Calculations on Sn on In's site with added F near the interface of amorphous HfO2 on amorphous In2O3 (0.3 Å into the amorphous In2O3 from interface 1) with TASK (remark: one site in one model; shallow levels aren't counted; includes a wider rearrangement of the stack; its depth differs with its charge) yield a stable charge state at the a-In2O3 VBM of 2 e and an equilibrium charge state at EF = EC in a-In2O3 of 0.00 e.